Simulation summary

At the r2SCAN level, an O atom (bonded to 2 In and 1 Ga; 2.60 Å from the defect) at an O vacancy holding one H (charge -1; as H on metal; the missing O was bonded to 3 In and 1 Zn; nearest metals In at 1.7 Å, In at 2.1 Å, In at 2.5 Å, In at 2.7 Å and Zn at 3.7 Å) in amorphous InGaZnO_x (In/Ga/Zn molar ratio 3/1/2) (remark: such values missed their lab check; a learned potential made the glass; it may ionize in a larger cell; metals trap two of the electrons, and in HSE06 such forms are almost never as stable as charge +1) shows a ¹⁷O quadrupolar coupling constant C_Q of 5.09 MHz and a quadrupole asymmetry parameter η of 0.24.

At the HSE06 (partly with r²SCAN force constants) + T-matrix level, a Cr dopant on a Si site in 3C-SiC [F4̄3m] (uncharged, 2 unpaired e⁻) (remark: not checked against measurements; leaves out scattering by the defect's spin or reorientation; from a small supercell, whose images affect the defect strongly) shows a phonon-scattering resonance frequency f_res of 6.6 THz.

At the r2SCAN level, the Σ3 (55-1)/(117)[1-10] asymmetric tilt grain boundary in fluorite NiSi2 (remark: not checked against measurements) shows an interfacial energy of the grain boundary of 0.763 J/m^2 and an interfacial excess volume per unit area of 0.35 Å.

At the r²SCAN+rVV10 level, one CO2 molecule in amorphous SiOCN with 11 at.% H (Si₄₀O₄₀N₁₈C₁₀H₁₄ model) (guest stationary in the most stable position of one cell, its centre 2.85 Å from the nearest atom of the empty glass, nearest guest–host pair O–H at 2.18 Å) (remark: the glass is a bond-switching model; for the intact gas, which may also react with the glass) shows a sum of the net Bader charges of the molecule's atoms of -0.03 e, a longest molecular bond length of 1.170 Å, a max. glass-atom displacement of 0.16 Å and a strain energy stored in the glass of 0.01 eV.